First-principles data

| Crystal | Symmetry | System | Theory | Remark | Effective mass of electrons [mₑ] |
|---|---|---|---|---|---|
| NaLi₃Be₂Te₄ | Cm | - | r2SCAN | - | 0.68 |
| Ba2RuH6 | Fm-3m | - | LDA | - | 1.12 |
| ScInN₂ | P4/nmm | - | PBEsol | - | 0.29 |
| CaZnSe₂ | R3̄m | - | PBEsol | - | 0.32 |
| KTlH2I4 | I422 | - | r2SCAN | doubtful | 0.40 |
| Sc₂O₂Se | P3̄m1 | - | rSCAN | - | 0.77 |
| Ba₂AuP | Fm3̄m | - | r2SCAN | - | 0.17 |
| Li₃VS₃Se | R3m | - | PBEsol | - | 2.07 |
| potassium tin tribromide | R3c | - | HSE06 | - | 0.56 |
| diphosphorus triselenide | P3̄m1 | - | r2SCAN+D4 | doubtful: the gap is so narrow that the bands may be inverted | 0.10 |
| MgCd₄O₅ | I4̄ | - | r2SCAN+D4 | - | 0.15 |
| Ge₃SeS₅ | R3 | - | r2SCAN+D3(BJ) | - | 0.35 |
| Ba₂Cu₂O₃ | C2/m | - | rev-vdW-DF2 | - | 0.86 |
| LiAl₂S₃I | Cm | - | r2SCAN | - | 0.51 |
| Sn₄HfS₄Se₆ | P3m1 | - | LDA | - | 0.40 |
| Cd₂Hg₂ZnTe₅ | Imm2 | - | LDA | - | 0.03 |
| Sr2CaI6 | P-62m | - | AK13 | - | 1.00 |
| K₂CaH₃F | Immm | - | AK13 | - | 1.71 |
| cubic rubidium hexabromotellurate | - | at the lattice parameters of Cs₂TeBr₆ | PBEsol | - | 0.39 |
| LuAs₂O₄Cl | P4/mmm | - | PBEsol+D3 | - | 0.25 |
| Li₄AgNI₂ | Immm | - | rev-vdW-DF2 | - | 0.26 |
| Hf₂NiS₄ | Cm | - | r2SCAN+rVV10 | doubtful: the gap is so narrow that the bands may be inverted | 0.72 |
| Al₂B₆N₅P₃ | P3m1 | - | r2SCAN | doubtful | 0.66 |
| RbAg₃Se₂ | P3̄m1 | - | MGGAC | - | 0.45 |
| Cu2ZnY2Se5 | Cm | - | r2SCAN+SOC | - | 0.27 |
| Sr₄TiSnO₈ | C2/m | - | r2SCAN | doubtful | 2.45 |
| BaSr₂Al₃Sn₃H₃ | R3 | - | MS0 | - | 0.29 |
| Sc₅InGaN₇ | R3m | - | PBEsol | - | 0.42 |
| Rb2LaAgI6 | P-3m1 | - | r2SCAN | - | 1.04 |
| indium arsenate | I4̄ | - | r2SCAN | - | 0.50 |
| Al₂Se₂Te | I4₁md | - | r2SCAN | - | 0.43 |
| AgGaC₄P₂N₂ | Cmm2 | - | AM05 | - | 1.68 |